Simulation summary

HSE06 gives scandium replacing gold (Sc$_\text{Au}$) in A15 AuNb$_3$ (1 of 8 replaced) a density of states within about 0.4 eV of the Fermi level of 0.903 states/eV per atom.
r²SCAN+D4 predicts that a neutral tellurium vacancy defect (Vac$_\text{Te}$) (next to 3 Sb) in trigonal BiSb$_2$Te$_3$ (space group No. 164) (48-atom host supercell, chemical potentials taken from the elemental phases) (remark: doubtful: it includes the strain energy of another functional's geometry) has a formation energy of 1.83 eV.
r²SCAN gives W substituting for In in chalcopyrite CuInS2 (space group I-42d) (1 in 10) a net spin moment of the cell of 1.074 μB and a largest spin moment on one atom of 0.605 μB.
MACE-MPA-0 (machine-learned potential) predicts that bromine replacing tellurium (Br$_\text{Te}$) (next to 3 Hg and 1 Zn) in monoclinic Hg$_2$S$_3$TeZn$_2$ (space group No. 6) (1 of 4 replaced) has a substitution energy of -0.93 eV.